First-principles data

## Mg-Au-Al compound MgAu4Al3 (space group I4/mmm, tetragonal)
r2SCAN results
magnitude of the Au quadrupole coupling constant: 29.6 MHz
highest nuclear quadrupole resonance frequency of gold: 16.7 MHz

## Ca-Mg-Zn compound Ca8MgZn2 (space group C2/m, monoclinic)
r2SCAN results
magnitude of the Zn quadrupole coupling constant: 9.65 MHz
highest nuclear quadrupole resonance frequency of zinc: 2.89 MHz

## Ca-Ir-Zn compound CaIrZn2 (space group Cmcm, orthorhombic)
r2SCAN results
magnitude of the Ir quadrupole coupling constant: 60.5 MHz
highest nuclear quadrupole resonance frequency of iridium: 33.3 MHz

## Ca-Ta-Ir-Ga compound Ca2TaIr4Ga3 (space group P-4m2, tetragonal)
r2SCAN results
magnitude of the Ta quadrupole coupling constant: 179 MHz
highest nuclear quadrupole resonance frequency of tantalum: 38.4 MHz

## V-Ru-Ir compound V3RuIr2 (space group P4/mmm, tetragonal)
r2SCAN results
magnitude of the Ir quadrupole coupling constant: 193 MHz
highest nuclear quadrupole resonance frequency of iridium: 96.5 MHz

## Co-Au-Zn compound CoAu2Zn8 (space group Immm, orthorhombic)
r2SCAN results
magnitude of the Au quadrupole coupling constant: 151 MHz
highest nuclear quadrupole resonance frequency of gold: 78.4 MHz

## NaNd2IrO6 (space group P21/c)
r2SCAN results
magnitude of the Ir quadrupole coupling constant: 552 MHz
highest nuclear quadrupole resonance frequency of iridium: 277 MHz

## K2HgSnTe4 (potassium mercury tin telluride) (space group I-42m, tetragonal)
r2SCAN+rVV10 results
magnitude of the Hg quadrupole coupling constant: 46.3 MHz
highest nuclear quadrupole resonance frequency of mercury: 23.1 MHz

## NiAuSe2 (nickel gold selenide) (space group R-3m, rhombohedral)
r2SCAN results
magnitude of the Au quadrupole coupling constant: 522 MHz
highest nuclear quadrupole resonance frequency of gold: 261 MHz

## Zr2RuPt5 (space group Pbam)
r2SCAN results
magnitude of the Ru quadrupole coupling constant: 38.3 MHz
highest nuclear quadrupole resonance frequency of ruthenium: 11.5 MHz

## Ba-La-Ir compound BaLaIr (space group P-3m1, trigonal)
r2SCAN+rVV10 results
magnitude of the La quadrupole coupling constant: 9.94 MHz
highest nuclear quadrupole resonance frequency of lanthanum: 2.13 MHz
EFG tensor eigenvalue V_zz for Ir: -16.2 ×10²¹ V/m²
asymmetry parameter of the electric field gradient at Ir: 0.00
magnitude of the Ir quadrupole coupling constant: 319 MHz
highest nuclear quadrupole resonance frequency of iridium: 160 MHz

## Ba2HgO3 (barium mercury oxide) (space group R-3m, rhombohedral)
r2SCAN results
magnitude of the Hg quadrupole coupling constant: 728 MHz
highest nuclear quadrupole resonance frequency of mercury: 364 MHz

## Ba-Pd-Ga compound Ba6Pd2Ga (space group Fmmm, orthorhombic)
r2SCAN+rVV10 results
magnitude of the Ga quadrupole coupling constant: 4.57 MHz
highest nuclear quadrupole resonance frequency of gallium: 2.63 MHz

## potassium hexabromoosmate (space group I4/mmm, tetragonal)
r2SCAN+rVV10 results
magnitude of the Os quadrupole coupling constant: 690 MHz
highest nuclear quadrupole resonance frequency of osmium: 345 MHz

## SrIrTeO6 (space group P-31c, trigonal)
r2SCAN results
magnitude of the Ir quadrupole coupling constant: 611 MHz
highest nuclear quadrupole resonance frequency of iridium: 310 MHz

## Sc-Hf-Pt compound ScHf2Pt2 (space group P4/mbm, tetragonal)
r2SCAN results
magnitude of the Hf quadrupole coupling constant: 1347 MHz
highest nuclear quadrupole resonance frequency of hafnium: 285 MHz
EFG tensor eigenvalue V_zz for Pt: 35.5 ×10²¹ V/m²
asymmetry parameter of the electric field gradient at Pt: 0.18

## Pd4AuHgAs (space group P4/mmm)
r2SCAN results
magnitude of the Hg quadrupole coupling constant: 19.3 MHz
highest nuclear quadrupole resonance frequency of mercury: 9.63 MHz

## SrIrB (strontium iridium boride) (space group Cmce, orthorhombic)
r2SCAN results
magnitude of the Ir quadrupole coupling constant: 1109 MHz
highest nuclear quadrupole resonance frequency of iridium: 559 MHz

## Mg-Pd-Au compound MgPd5Au2 (space group I4/mmm, tetragonal)
r2SCAN results
magnitude of the Au quadrupole coupling constant: 174 MHz
highest nuclear quadrupole resonance frequency of gold: 88.3 MHz

## Zr3CoIr (space group C2/m)
r2SCAN results
magnitude of the Ir quadrupole coupling constant: 384 MHz
highest nuclear quadrupole resonance frequency of iridium: 195 MHz

## La4RuAu (space group C2/c)
r2SCAN results
magnitude of the Au quadrupole coupling constant: 257 MHz
highest nuclear quadrupole resonance frequency of gold: 136 MHz

## Mo-Ni-Ir compound Mo2Ni6Ir (space group Fmmm, orthorhombic)
r2SCAN results
magnitude of the Ir quadrupole coupling constant: 33.9 MHz
highest nuclear quadrupole resonance frequency of iridium: 17.1 MHz

## SrAu2GeSe4 (space group I222, orthorhombic)
r2SCAN+rVV10 results
magnitude of the Au quadrupole coupling constant: 531 MHz
highest nuclear quadrupole resonance frequency of gold: 265 MHz
asymmetry parameter of the electric field gradient at Ge: 0.64

## Ti3NiIr2GaAl2 (space group Amm2, orthorhombic)
r2SCAN results
magnitude of the Ir quadrupole coupling constant: 522 MHz
highest nuclear quadrupole resonance frequency of iridium: 264 MHz